- IrGeP (space group Pmn2₁): HSE06 + spin-orbit coupling thermoelectric power of the undoped crystal parallel to the c axis at 300 K 773 μV K⁻¹, thermoelectric power of the undoped crystal parallel to the c axis at 600 K 498 μV K⁻¹, thermoelectric power of the undoped crystal parallel to the c axis at 900 K 422 μV K⁻¹
- HfScCuSe₄ (space group Imma): r²SCAN + spin-orbit coupling (remark: The undoped crystal's own electrons and holes change the coefficient by 10 μV/K or more up to 10¹⁹ per cm³ at 300 K, up to 10²⁰ at 600 K and up to 10²⁰ at 900 K, and the second set's often at heavier doping and lower temperature too. Those values, of which some even have their sign reversed, hang on the gap, and on giving electrons and holes the same relaxation time. r2SCAN usually makes a gap too narrow. HSE06 gives these bands a gap of 0.47 eV) thermoelectric power of the undoped crystal parallel to the c axis at 300 K -19 μV K⁻¹, thermoelectric power of the undoped crystal parallel to the c axis at 600 K 9 μV K⁻¹, thermoelectric power of the undoped crystal parallel to the c axis at 900 K 27 μV K⁻¹
- Ag2MgSiSe3S (space group Cm): r²SCAN + spin-orbit coupling intrinsic S at 900 K -568 μV K⁻¹
- PaOBr₃ (space group C2/m): r²SCAN + spin-orbit coupling intrinsic S at 900 K 804 μV K⁻¹
- BiLaO₄ (space group P2₁/c): r²SCAN + spin-orbit coupling (remark: The undoped crystal's own electrons and holes change the coefficient by 10 μV/K or more up to 10¹⁸ per cm³ at 900 K, and the second set's often at heavier doping and lower temperature too. Those values hang on the gap, and on giving electrons and holes the same relaxation time. r2SCAN usually makes a gap too narrow. HSE06 gives these bands a gap of 2.23 eV) intrinsic S(900 K) along the σ_max axis -705 μV K⁻¹, thermopower S at 900 K (undoped, direction of second-highest electrical conductivity) -659 μV K⁻¹, zero-doping Seebeck coefficient at 900 K in the third most conductive principal direction -679 μV K⁻¹
- Ir4Si5 (space group P21/m): r²SCAN + spin-orbit coupling (remark: The undoped crystal's own electrons and holes change the coefficient by 10 μV/K or more up to 10²¹ per cm³ at 300 K, up to 10²¹ at 600 K and up to 10²¹ at 900 K, and the second set's often at heavier doping and lower temperature too. Those values, of which some even have their sign reversed, hang on the overlap, and on giving electrons and holes the same relaxation time. HSE06 gives these bands no gap) zero-doping Seebeck coefficient at 300 K in the third most conductive principal direction -5 μV K⁻¹, zero-doping Seebeck coefficient at 600 K in the third most conductive principal direction -12 μV K⁻¹, zero-doping Seebeck coefficient at 900 K in the third most conductive principal direction -19 μV K⁻¹
- Ba₃Ge₂N₂ (space group P2₁/m): r²SCAN + spin-orbit coupling (remark: The undoped crystal's own electrons and holes change the coefficient by 10 μV/K or more up to 10²¹ per cm³ at 300 K, up to 10²¹ at 600 K and up to 10²¹ at 900 K, and the second set's often at heavier doping and lower temperature too. Those values, of which some even have their sign reversed, hang on the overlap, and on giving electrons and holes the same relaxation time. r2SCAN can close a real gap. HSE06 gives these bands no gap) intrinsic S at 300 K -6 μV K⁻¹, intrinsic S at 600 K -14 μV K⁻¹, intrinsic S at 900 K -22 μV K⁻¹
- PtRb₂C₂ (space group P3̄m1): r²SCAN + spin-orbit coupling (remark: The undoped crystal's own electrons and holes change the coefficient by 10 μV/K or more up to 10¹⁹ per cm³ at 900 K, and the second set's often at heavier doping and lower temperature too. Those values hang on the gap, and on giving electrons and holes the same relaxation time. r2SCAN usually makes a gap too narrow. HSE06 gives these bands a gap of 1.49 eV) intrinsic Saa(600 K) -877 μV K⁻¹, intrinsic Saa(900 K) -621 μV K⁻¹, thermoelectric power of the undoped crystal parallel to the c axis at 600 K 53 μV K⁻¹, thermoelectric power of the undoped crystal parallel to the c axis at 900 K 53 μV K⁻¹
- Sb₃SeS₃ (space group P1̄): HSE06 + spin-orbit coupling intrinsic S at 300 K -1 μV K⁻¹, intrinsic S at 600 K -2 μV K⁻¹, intrinsic S at 900 K -4 μV K⁻¹
- BiGaCo₂Nb₂ (space group I4̄2d): r²SCAN + spin-orbit coupling (remark: The undoped crystal's own electrons and holes change the coefficient by 10 μV/K or more up to 10¹⁹ per cm³ at 900 K, and the second set's often at heavier doping and lower temperature too. Those values hang on the gap, and on giving electrons and holes the same relaxation time. HSE06 gives these bands a gap of 1.25 eV) intrinsic Saa(600 K) -14 μV K⁻¹, intrinsic Saa(900 K) -118 μV K⁻¹, thermoelectric power of the undoped crystal parallel to the c axis at 600 K -92 μV K⁻¹, thermoelectric power of the undoped crystal parallel to the c axis at 900 K -93 μV K⁻¹
- NbCu₃Te₃Se (space group R3m): HSE06 + spin-orbit coupling intrinsic S at 900 K 332 μV K⁻¹
- AgAl5Se8 (space group P-42m): r²SCAN + spin-orbit coupling intrinsic S at 900 K -399 μV K⁻¹
- Sr2BiGaO6 (space group I4/m): r²SCAN + spin-orbit coupling (remark: The undoped crystal's own electrons and holes change the coefficient by 10 μV/K or more up to 10¹⁹ per cm³ at 900 K, and the second set's often at heavier doping and lower temperature too. Those values hang on the gap, and on giving electrons and holes the same relaxation time. r2SCAN usually makes a gap too narrow. HSE06 gives these bands a gap of 1.80 eV) intrinsic S at 600 K -594 μV K⁻¹, intrinsic S at 900 K -408 μV K⁻¹
- NbSb₂ (space group C2/m): r²SCAN + spin-orbit coupling (remark: The undoped crystal's own electrons and holes change the coefficient by 10 μV/K or more up to 10²⁰ per cm³ at 300 K, up to 10²¹ at 600 K and up to 10²¹ at 900 K, and the second set's often at heavier doping and lower temperature too. Those values, of which some even have their sign reversed, hang on the overlap, and on giving electrons and holes the same relaxation time. HSE06 gives these bands no gap) zero-doping Seebeck coefficient at 300 K in the third most conductive principal direction 9 μV K⁻¹, zero-doping Seebeck coefficient at 600 K in the third most conductive principal direction 14 μV K⁻¹, zero-doping Seebeck coefficient at 900 K in the third most conductive principal direction 20 μV K⁻¹
- ReO3-type WO₃: r²SCAN + spin-orbit coupling (remark: The undoped crystal's own electrons and holes change the coefficient by 10 μV/K or more up to 10¹⁸ per cm³ at 600 K and up to 10²⁰ at 900 K, and the second set's often at heavier doping and lower temperature too. Those values, of which some even have their sign reversed, hang on the gap, and on giving electrons and holes the same relaxation time. r2SCAN usually makes a gap too narrow. HSE06 gives these bands a gap of 1.51 eV) intrinsic S at 600 K -480 μV K⁻¹, intrinsic S at 900 K -354 μV K⁻¹
- SnBeAg₂S₄ (space group I4̄): r²SCAN + spin-orbit coupling intrinsic S at 900 K -579 μV K⁻¹